Calculated properties

HF-assisted Ge-Si hydrolysis step in aqueous etching of SiGe (modeled by the Ge(SiH3)(OH)2-SiH3 cluster), microsolvated by 3 additional H2O, c(etchant) = 1 mol/L, direct path without an adduct
functional: ωB97M-V/C-PCM//B3LYP-D4
remark: this method missed its lab check
G(reactant complex) − G(separated reactants) at 25 °C: 17.9 kJ mol⁻¹
Gibbs energy of activation Δ‡G at 25 °C referenced to the separated reactants (Ge–O bond making, Ge–Si bond breaking, hydrogen transfer): 165.9 kJ mol⁻¹
Gibbs free energy change from the separated reactants to the product complex at 25 °C: -6.6 kJ mol⁻¹

3-layer stack of MoSi2N4 in AbBcBbA BcCaCcB CbBaBbC stacking, atomic planes listed from the bottom, A/B/C for anions and a/b/c for cations
functional: r2SCAN+rVV10
remark: not checked against measurements
calculated electronic band gap: 1.76 eV